DFT results

gas-phase ion-pair formation e⁻ + ZnMe(iPr) → Zn(iPr)⁺ + CH3⁻ + e⁻
functional: ωB97M-V//ωB97X-D3(BJ)
remark: not checked against measurements
minimum energy thermochemically required for the reaction at 0 K: 9.74 eV

the Au vacancy on Al-terminated P21/m AuAl(001), ideal cut, lowest-energy termination, cell with β = 92°
functional: GGA-PBEsol
remark: the same calculation in r2SCAN missed its lab check on pure metals' adatoms; its lowest form is Au vacancy plus Al on Au's site plus Au on Al's site; a lower path may exist; may depend on the cell's size; this ideal face wouldn't be stable in equilibrium
migration barrier along [010]: 1.06 eV
E$_m$ along [010] (from the lowest metastable state on the path): 0.37 eV
TS energy along [010] relative to the unreconstructed defect: 0.29 eV

Ru (0001), bare, reaction MoCl5 → MoCl4* + Cl* at a full inhibitor layer of pyridine (bound by pyridine → pyridine*; 2.5 per nm²), less one molecule per cell,, surface cell area 1.57 nm²
functional: r²SCAN+rVV10
remark: not checked against measurements
apparent barrier (transition state vs. separated reactants): -5.89 eV
activation energy from the adsorbed state: 0.10 eV
E$_{TS}$(inhibited) − E$_{TS}$(uninhibited), each at its best site: -0.07 eV
E(adsorbed products) − E(separated reactants): -6.35 eV

layered hexagonal (held flat) Al0.67Sc0.33N with Mg on 8.33% of the cation sites and O on 8.33% of the anion sites, stress-free, one quasi-random Al28Sc16Mg4N44O4 cell
functional: r²SCAN+rVV10
effective coordination number of Al: 4.5
mean Al bond length: 1.973 Å
effective coordination number of Sc: 4.8
mean Sc bond length: 2.102 Å
effective coordination number of Mg: 4.8
mean Mg bond length: 2.097 Å

Co(CO) on Al/Co-terminated CoAl(110)
functional: rev-vdW-DF2
remark: this method missed its lab check
formation energy relative to Co(s), CH$_4$(g), H$_2$O(g) and H$_2$(g): 1.94 eV

Mg–Co pair (neutral atoms, isolated), lowest electronic state found, classical scattering, repulsive part of the potential, Mg projectile on a stationary Co target, lab-frame energy
functional: scalar-relativistic r²SCAN
remark: not checked against measurements
nuclear contribution to the stopping cross section at 141 eV: 162 eV Å²
nuclear contribution to the stopping cross section at 424 eV: 285 eV Å²
nuclear contribution to the stopping cross section at 1412 eV: 446 eV Å²
nuclear contribution to the stopping cross section at 4237 eV: 615 eV Å²

amorphous WO$_3$, OH coverage 4.1 nm⁻² (native WOx model), reaction Hf(NMe2)4 → Hf(NMe2)3* + NMe2* (Hf(NMe2)4 = tetrakis(dimethylamido)hafnium), surface cell area 1.46 nm²
functional: HSE06-D3(BJ)//r²SCAN+rVV10
remark: not checked against measurements; one patch of a glass that a learned potential made
E(adsorbed products) − E(separated reactants): -1.94 eV

(0001) facet of hexagonal La$_2$O$_3$ bearing 10.0 hydroxyl (OH) groups per square nanometer, butanethiol adsorbed, surface cell area 1.20 nm²
functional: transition-state theory on rev-vdW-DF2//r²SCAN+rVV10
remark: not checked against measurements; includes a rearrangement of the surface; the slab has a lower form; the surface has many forms, and lower ones may exist
Arrhenius activation energy E$_a$,des for desorption of the intact molecule, T = 250 °C: 0.61 eV
lg(k$_{des}$/s⁻¹), molecular desorption, T = 150 °C: 10.3
lg(k$_{des}$/s⁻¹), molecular desorption, T = 250 °C: 11.7
lg(k$_{des}$/s⁻¹), molecular desorption, T = 350 °C: 12.7